According to HSE06 hybrid DFT, Ca on Hf's site next to W on Hf's site in monoclinic HfO2 (P21/c) (in its lowest form at each charge) (remark: the supercell may bias an open shell's anisotropy; not checked against measurements) has a CTL (-1/-2) referenced to the valence band edge, cell volume changed hydrostatically by -1.5% of 4.058 eV, a CTL (-1/-2) referenced to the valence band edge, cell volume changed hydrostatically by +1.5% of 3.942 eV, a (-1/-2) charge transition level above the VBM at -2% biaxial strain in the (001) plane of 4.189 eV, a (-1/-2) charge transition level above the VBM at +2% biaxial strain in the (001) plane of 3.866 eV, a (-1/-2) charge transition level above the VBM at -1% strain under uniaxial stress along [100] of 4.042 eV and a (-1/-2) charge transition level above the VBM at +1% strain under uniaxial stress along [100] of 3.929 eV.

According to r2SCAN meta-GGA, F on O's site in a stack of monoclinic HfO2(010) between TiN(001) electrodes with 3.7 more O per nm² (4.7 Å from the electrode's outer plane at interface 1, in the monoclinic HfO2, at a site bonded to 3 Hf, 9.4×10¹³ per cm²) (remark: one site in one model; the charge is unsure) has a stable charge state for EF at the electrode Fermi level of 1 e.

At the r²SCAN-D4//ωB97X-D3(BJ) level, the gas-phase dissociation VCl3(OSiMe3) → VCl2(OSiMe3) + Cl (remark: not checked against measurements) shows a BDE(0 K) of 3.57 eV.

At the rev-vdW-DF2//r²SCAN+rVV10 level, the etch step *Mg + *OH + HF(g) + NH3(g) → *Mg-F + H2O(g) + NH3(g) (HF turning OH into H2O, with NH3 as the proton's relay) on MgO(111), hydroxylated, bridging OH at 13.1 per nm² (simulation cell of 0.91 nm²) (remark: not checked against measurements) shows a combined adsorption energy E_ads of both molecules in the pre-reaction complex (negative if favourable) of -1.14 eV and a rxn energy (sep. reactants → sep. products, best site found) of -0.92 eV.

At the PBEsol + non-self-consistent spin-orbit coupling on rescaled r²SCAN geometries level, a free-standing 1.12 nm thick (0001) film of Re (P63/mmc) (5 atomic layers, 300 K, current along [11-20]) (remark: not checked against measurements) shows a ballistic electrical conductance per unit transverse length of 17.2 G₀/nm, a conductance per unit cross-section in the ballistic limit of 1.20 ×10¹⁵ S/m², a ratio of ballistic conductance per cross-sectional area to that of the bulk of 1.23 and a conductivity normalised by its bulk value at the same constant τ of 1.35.

According to LAK on r²SCAN geometries, an In atom (bonded to 5 O at 2.05 to 2.40 Å) in a-InGaZnO (In:Ga:Zn = 5:1:6) (quenched structure 7, no defects) (remark: such values missed their lab check, which had only other elements; a learned potential made the glass) has a ¹¹⁵In C_Q of -173 MHz.

At the LAK on r²SCAN geometries level, a Ga atom (bonded to 5 O; to 6 O without the defect; 3.80 Å from the defect) at an O vacancy (charge +2; the missing O was bonded to 1 In, 2 Ga and 1 Zn; nearest metals Zn at 2.4 Å, Ga at 2.5 Å, In at 2.8 Å, Ga at 2.9 Å and Ga at 3.5 Å) in a-InGaZnO (In:Ga:Zn = 3:2:1) (remark: such values missed their lab check; a learned potential made the glass) shows a gallium-71 quadrupolar coupling C_Q of -19.2 MHz.

According to HSE06 hybrid DFT, N on O's site next to interstitial H in theta-Al2O3 (C2/m) (charge +1, spin 1/2, on the O site with 3 Al at a mean 1.79 Å, about C1 symmetry, nucleus: H with 1 O at 1.07 Å, part of the defect, 3.15 Å from the atom with the most spin) (remark: this charge is never the stable one) has a ¹H A-tensor principal component of least magnitude of -2.03 MHz, a median-magnitude eigenvalue of A(¹H) of -2.14 MHz and a largest-magnitude eigenvalue of A(¹H) of 4.45 MHz.

At the RPBE + harmonic transition-state theory on rescaled rev-vdW-DF2 geometries and vibrations level, inward diffusion of C at the Ni/Si-terminated NiSi(010) surface (axes b < a < c, 1.7 C atoms/nm², from its most stable site up to 2.15 Å deep to that 2.15 to 4.3 Å deep) (remark: not checked against measurements; a host atom moved far off its site; the saddle leads to a state with a displaced host atom) shows a log10 k (k in s⁻¹) at 200 °C of -4.2, a log10 k (k in s⁻¹) at 300 °C of -1.2 and a log10 k (k in s⁻¹) at 400 °C of 0.9.

At the DD-r²SCAN level, a titanium-on-gallium substitution in zinc-blende gallium antimonide (F-43m) (total magnetic moment 1 μB for q = 0 and 2 μB for q = -1) shows a (0/−) acceptor level above the valence band of 0.47 eV and a (0/−) acceptor level below the conduction band of 0.23 eV.

At the DFT (PBEsol) level, the band of the antisymmetric C-H stretch of CH3 bonded to N (the lower in wavenumber of 2 such; 2 modes per cell) at the reacting site before the step O-H* + O-SiMe2(NMe2)* → (O)2SiMe2* + HNMe2 (earlier: SiMe2(NMe2)2 binds at O-H and loses NMe2 as HNMe2) on amorphous InGaZnO4 with a surface OH density of 6.9 nm⁻² (in-plane cell area of 1.2 nm²) (remark: not checked against measurements; one small patch, and a learned potential made the glass) shows a surface-normal component of the infrared intensity per cell of 11 km/mol.

According to RPBE//rev-vdW-DF2, SiBrI3* → SiI3* + Br* on the Si-terminated (10-11) surface of hexagonal MoSi2 (remark: not checked against measurements; the surface itself rearranges; an adsorbate has partly split) has a ΔE_rxn (species adsorbed separately) of -0.74 eV.

According to LAK on r²SCAN geometries, an H atom (of a hydroxyl; nearest O at 1.062 and 1.41 Å; its O has Ga at 1.85 Å (which has 4 O), Ga at 1.87 Å (5 O)) at interstitial H (charge -1; as a hydroxyl; nearest metals Ga at 2.3 Å, Ga at 2.5 Å, Ga at 2.5 Å, Ga at 2.9 Å and In at 3.3 Å) in amorphous In-Ga-Zn oxide (In:Ga:Zn = 1:4:1) (remark: such values missed their lab check, which had only other elements; a learned potential made the glass; metals trap two of the electrons, and in HSE06 such forms are almost never as stable as charge +1; includes a lasting rearrangement of the glass) has an electric quadrupole coupling constant C_Q of the ²H nucleus of 0.083 MHz and an EFG asymmetry parameter η of 0.29.

At the rev-vdW-DF2 level, intralayer B interstitial in free-standing monolayer 1T-SnS2 (remark: depends on the cell's size; a carrier spreads over the cell; not checked against measurements) shows a binding energy of the free neutral atom to the sheet (positive if bound) of 5.57 eV.

According to rev-vdW-DF2, the band of the umbrella of CH3 bonded to N (one mode per cell) at the reacting site after the step O-HfCl3* + MeNH2 → O-HfCl2(NHMe)* + HCl (earlier: HfCl4 binds at O-H and loses Cl as HCl) on α-cristobalite SiO2(101) with 4.9 single silanols per nm² (1.6 nm² cell) (remark: not checked against measurements; the product may have lower forms) has a surface-normal component of the infrared intensity per cell of 0.1 km/mol.

According to harmonic transition-state theory on RPBE//rev-vdW-DF2, the reaction CH3CH2OH* → CH2CH2OH* + H* on Ir(111) precovered with 1.9 hfac per nm² (1.61 nm² cell, hfac: hexafluoroacetylacetonate) (remark: any barrier to entering the layer is left out) has a base-10 logarithm of the reaction probability per incident gas molecule at 300 °C, if not blocked by the layer of -15.9.